DFT results

At the r2SCAN+rVV10 level, the ligand transfer F* + SiCl3(CH3) → Cl* + SiFCl2(CH3), which hands Cl to a top Zn atom (originally bonded to 4 F and 1 O) on fluorinated wurtzite ZnO(10-10) with 11.9 F/nm² (1.34 nm² cell) (remark: not checked against measurements; the surface is metastable, as it has a lower form) shows a relative energy of the most stable bound configuration found, referenced to the separated reactants of -1.73 eV and a reaction energy from the deepest bound state found to the separated products of 0.67 eV.